Simulation summary

We ran rev-vdW-DF2 on the reaction HfCp2Cl2(g) + SiCl4(g) + 8 H2(g) → HfSi(s) + 5 C2H4(g) + 6 HCl(g) (remark: this method missed its lab check, putting depositions too far uphill) and found that its reaction energy from total electronic energies is 6.37 eV, its reaction free energy at 200 °C with each gas at 1 bar is 5.29 eV, its reaction free energy at 300 °C with each gas at 1 bar is 4.93 eV and its reaction free energy at 400 °C with each gas at 1 bar is 4.60 eV. We ran rev-vdW-DF2 on the reaction Cu(hfac)2(g) + 16 O3(g) + 5 H2(g) → Cu(s) + 10 CO2(g) + 16 O2(g) + 12 HF(g) (hfac: hexafluoroacetylacetonate) (remark: this method missed its lab check, putting depositions too far uphill) and found that its reaction energy from total electronic energies is -60.52 eV, its reaction free energy at 200 °C with each gas at 1 bar is -71.47 eV, its reaction free energy at 300 °C with each gas at 1 bar is -73.88 eV and its reaction free energy at 400 °C with each gas at 1 bar is -76.26 eV. When the reaction ZrCpCl3(g) + 7/2 [AlI3]2(g) + 15/2 H2(g) → ZrAl3(s) + AlCp(g) + 3 AlClI2(g) + 15 HI(g) is calculated with RPBE//rev-vdW-DF2 (remark: this method missed its lab check, putting depositions too far uphill), the reaction energy from total electronic energies is 16.83 eV, the reaction free energy at 200 °C with each gas at 1 bar is 11.01 eV, the reaction free energy at 300 °C with each gas at 1 bar is 9.94 eV and the reaction free energy at 400 °C with each gas at 1 bar is 8.89 eV. When the reaction ScI3(g) + 5/6 Si3H8(g) → ScSi(s) + 3/2 SiI2(g) + 10/3 H2(g), per ScI3 consumed is calculated with r2SCAN+rVV10//rev-vdW-DF2 (remark: this method missed its lab check, putting depositions too far uphill), the reaction energy from total electronic energies is 2.46 eV, the reaction free energy at 200 °C with each gas at 1 bar is 0.79 eV, the reaction free energy at 300 °C with each gas at 1 bar is 0.48 eV and the reaction free energy at 400 °C with each gas at 1 bar is 0.17 eV.